Task: estimate the HISS result for a Ge vacancy near the interface of HfO2/SiO2 on Si0.5Ge0.5(001) strained to Si (1.7 Å into the Si0.5Ge0.5 from interface 1, the upper (001) face of Si0.5Ge0.5 against SiO2, at a site bonded to 4 Si, Fermi level at the VBM of Si0.5Ge0.5, against Ge) (remark: one site in one model; includes a wider rearrangement of the stack; not checked against measurements).
Answer: E_form(q = 0) 3.56 eV and E_form(q = -1) 3.98 eV

Q: What does RPBE//rev-vdW-DF2 give for Al(N(CH3)2) adsorbed on Al/Rh-terminated RhAl(110) precovered with 15.8 Al per nm² (1.01 nm² cell) (remark: the same calculation in rev-vdW-DF2 missed its lab check on clean surfaces; the surface itself rearranges)?
A: The formation energy w.r.t. Al(s) + CH₄(g) + NH₃(g) + H₂(g) is 1.99 eV and the ΔΔE_ads vs. clean surface (positive = weaker binding) is 1.23 eV.